Simulation summary

Formula; Space group; Method; Real part ε1 of the complex permittivity for 633 nm light; Imaginary permittivity ε″ at 633 nm
Li-Mg-Cu compound Li3Mg4Cu; No. 123; DFT-r2SCAN; -20; 18
Pd-Cu-Ga compound Pd2Cu3Ga8; No. 65; DFT-r2SCAN; -10; 24